Calculations on the (100) orthorhombic PdSeS surface (#29) (11.4 Å thick) with HSE03 yield a work function of 5.44 eV.

Calculations on the (110) B2 CuPd surface (6.3 Å thick) with r2SCAN yield a surface energy of 1.65 J/m².

With LDA, we obtain for a neutral Mg-on-Ga antisite in MgGa3 (P63/mmc) (24-atom cell, Mg-rich) (remark: doubtful: it includes the strain energy of another functional's geometry) a formation energy of -0.38 eV.

With PET-MAD-S 1.6 (machine-learned potential), we obtain for the (11-20) surface of Al2PAs (P3m1) (7.9 Å film) a surface energy of 0.81 J/m².